DFT results

1. Fe$_3$Si$_4$ (C2/m, no. 12): GGA-PBEsol polycrystalline longitudinal elastic wave velocity v$_l$ 7.425 km s⁻¹, speed of sound (shear waves, polycrystal) 3.947 km s⁻¹, θ$_D$ from elastic constants 568.0 K
2. rock-salt KH: GGA-PBEsol polycrystalline longitudinal elastic wave velocity v$_l$ 4.462 km s⁻¹, speed of sound (shear waves, polycrystal) 2.724 km s⁻¹, θ$_D$ from elastic constants 321.3 K
3. CuNi$_2$Ru (R3m, no. 160): GGA-PBEsol polycrystalline longitudinal elastic wave velocity v$_l$ 5.986 km s⁻¹, speed of sound (shear waves, polycrystal) 3.101 km s⁻¹, θ$_D$ from elastic constants 457.4 K
4. AlAuTi (F$\bar{4}$3m, no. 216): GGA-PBEsol polycrystalline longitudinal elastic wave velocity v$_l$ 5.038 km s⁻¹, speed of sound (shear waves, polycrystal) 2.667 km s⁻¹, θ$_D$ from elastic constants 336.4 K
5. BiGaZn (F$\bar{4}$3m, no. 216): GGA-PBEsol polycrystalline longitudinal elastic wave velocity v$_l$ 3.208 km s⁻¹, speed of sound (shear waves, polycrystal) 1.653 km s⁻¹, θ$_D$ from elastic constants 192.3 K
6. Al$_2$Ga$_3$InN$_4$P$_2$ (C2, no. 5): SevenNet-l3i5 (machine-learned potential) polycrystalline longitudinal elastic wave velocity v$_l$ 5.992 km s⁻¹, speed of sound (shear waves, polycrystal) 3.067 km s⁻¹, θ$_D$ from elastic constants 417.1 K
7. PdBaGe (P2$_1$3, no. 198): PET-OMat-S (machine-learned potential) polycrystalline longitudinal elastic wave velocity v$_l$ 3.470 km s⁻¹, speed of sound (shear waves, polycrystal) 1.633 km s⁻¹, θ$_D$ from elastic constants 181.9 K
8. Al$_2$Ga$_4$As$_5$P (C222, no. 21): GFN1-xTB (tight binding) polycrystalline longitudinal elastic wave velocity v$_l$ 4.783 km s⁻¹, speed of sound (shear waves, polycrystal) 2.617 km s⁻¹, θ$_D$ from elastic constants 305.8 K
9. Rb$_2$TeBr$_3$ClI$_2$ (Cm, no. 8): GGA-PBEsol polycrystalline longitudinal elastic wave velocity v$_l$ 1.997 km s⁻¹, speed of sound (shear waves, polycrystal) 1.047 km s⁻¹, θ$_D$ from elastic constants 105.2 K
10. WPd12 (Im-3): EAM (force field) polycrystalline longitudinal elastic wave velocity v$_l$ 4.492 km s⁻¹, speed of sound (shear waves, polycrystal) 1.876 km s⁻¹, θ$_D$ from elastic constants 251.3 K
11. IrMn$_2$Si (F$\bar{4}$3m, no. 216): SevenNet-l3i5 (machine-learned potential) polycrystalline longitudinal elastic wave velocity v$_l$ 4.812 km s⁻¹, speed of sound (shear waves, polycrystal) 1.181 km s⁻¹, θ$_D$ from elastic constants 172.3 K
12. WO$_3$ (Pm$\bar{3}$m, no. 221): r²SCAN polycrystalline longitudinal elastic wave velocity v$_l$ 7.902 km s⁻¹, speed of sound (shear waves, polycrystal) 4.399 km s⁻¹, θ$_D$ from elastic constants 608.0 K; vs experimental value: WO3 (phase not stated): Debye temperature = 380 K (1 to 55 K, calorimetric, heat capacity)